Computed values

1. Ir₈Ru (I4/mmm), +3% [100] uniaxial strain: vdW-DF2 density of electronic states g(E) within roughly 0.2 eV on either side of the Fermi level 0.903 states/eV per atom
2. Au₉Bi₂In₃Sb (R3), at a pressure of 2 GPa: DFT-PBEsol atomic volume 21.7 Å³/atom
3. FeNbF6 (Fm-3m), at 4.5 GPa: rVV10 density of electronic states g(E) within roughly 0.2 eV on either side of the Fermi level 0.602 states/eV per atom, degree of spin polarisation around EF -100 %, maximum local spin moment 3.459 μB
4. BiN2F5 (Immm): rev-vdW-DF2 bulk elastic modulus 15 GPa